Simulation summary

compound  symmetry  functional  remark  result
IrAlO₄  I4₁md  SevenNet-l3i5 (machine-learned potential)  without LO-TO splitting  highest Γ-point phonon frequency 792 cm^-1
Ca₃MgC₈  Immm  r²SCAN  -  mean Ca–neighbor distance (2 nearest neighbors) 2.454 Å
Ti₂NbGa  Fm3̄m  GGA-PBEsol  -  ΔH_f -0.29 eV atom⁻¹
ScBi2O4Br  P4/mmm  WC  -  electron effective mass m* 0.24 m_0
ordered SnS₁.₅Se₀.₅  P3̄m1  r²SCAN+D3(BJ)  -  volume 23.9 Å³ per atom
LaLu₂NO₂  P3̄m1  GGA-PBEsol  -  N(E) within ~0.2 eV of E_F 0.195 states/eV per atom; shear modulus (VRH average) 116.0 GPa; VRH Young's modulus 280.1 GPa; elastic constant C11 318.7 GPa; elastic constant C12 70.79 GPa; elastic constant C13 96.23 GPa
MgCd₂ZnS₄  P4̄2m  GGA-PBEsol  without LO-TO splitting  highest Γ-point phonon frequency 340 cm^-1
Nb₃B₄  Immm  GGA-PBEsol  -  N(E) within ~0.2 eV of E_F 0.294 states/eV per atom